First-principles data

Be3ZnSe4 (P-43m); PBEsol; volume per atom 18.2 Å³ per atom